Nickel substituting for titanium in tetragonal STO (charge -2, spin 1, about C4h symmetry, nucleus: Ti with 6 O at 1.82 to 2.05 Å, 3.85 Å from the atom with the most spin, mean of 6 alike) was studied in PBEsol on HSE06 geometries (remark: hardly checked against measurements for such a metal; some of the distortion may be the host's own), where its A_iso(⁴⁷Ti) equals -3.43 MHz and its A_dip(⁴⁷Ti) (A∥ = A_iso + 2A_dip) equals -0.52 MHz.
Within PBEsol on HSE06 geometries, iridium substituting for titanium in rutile (titanium dioxide) (charge 0, spin 1/2, about C2h symmetry, nucleus: Ti with 6 O at 1.92 to 1.99 Å, 3.59 Å from the atom with the most spin, mean of 4 alike) (remark: hardly checked against measurements for such a metal) is found to have an A_iso(⁴⁷Ti) of 0.68 MHz and an A_dip(⁴⁷Ti) (A∥ = A_iso + 2A_dip) of -0.18 MHz.